Simulation summary

hydroxylated m-HfO2(-111), OH_t = 2.3 nm⁻² and OH_br = 2.3 nm⁻² (t = terminal, br = bridging), reaction O-Ta(NtBu)(NEt2)2* + H2O → O-Ta(NtBu)(NEt2)(OH)* + HNEt2 (co-reactant's ligand exchange; following O-H* + Ta(NtBu)(NEt2)3 → O-Ta(NtBu)(NEt2)2* + HNEt2; the grafted Ta is bonded to two O of the surface), 1.31 nm² simulation cell by r2SCAN+rVV10 (remark: not checked against measurements) => adsorption energy before reaction (negative if bound) -1.27 eV, reaction energy (from the separated reactants to the separated products) -0.84 eV, reaction energy (from the separated reactants to the separated products, at the best site found) -1.03 eV, reaction energy (from the separated reactants to the adsorbed products, before desorption) -1.17 eV, desorption energy of the gaseous product 0.33 eV
gaseous SiH2(OEt)2, name: diethoxysilane by binary-encounter-Bethe (BEB) theory on G0W0 levels//ωB97X-D3(BJ) (remark: not checked against measurements) => total electron-impact ionization cross section at 100 eV 18.2 Å², total electron-impact ionization cross section at 200 eV 14.6 Å², total electron-impact ionization cross section at 500 eV 8.66 Å², total electron-impact ionization cross section at 1000 eV 5.27 Å²
MgO (magnesium oxide) in Fm-3m, cubic, Na-Na pair (NaMg–NaMg), charge -1, spin 1/2, about C2v symmetry, nucleus: Mg with 6 O at 2.09 to 2.11 Å, 3.43 Å from the atom with the most spin, mean of 2 alike by HSE06 (remark: HSE06, which gave the structure, may spread the hole too far; the isotropic part lacks core polarization) => isotropic ²⁵Mg hyperfine coupling a 0.58 MHz, axial ²⁵Mg hyperfine coupling b (A∥ = a + 2b) -0.10 MHz
MgZnO2 in Pmc21, K on Zn's site, an ordered alloy by r2SCAN with HSE06 band edges (remark: a further charge may be stable; this method missed its lab check) => highest stable charge 0.00 e, lowest stable charge -1 e